crystal; space group; system; method; result
W2SSe3; P3m1; -; GFN1-xTB (tight binding); V/N 18 Å³ per atom
C₇Si₆Sn; R3m; biaxially strained by +3% in the (0001) plane; PBEsol; computed direct band gap 2.348 eV